First-principles data

monoclinic OsMnSb2O6 [P21/c]; r2SCAN+U; net spin moment: 0.30 Bohr magnetons per atom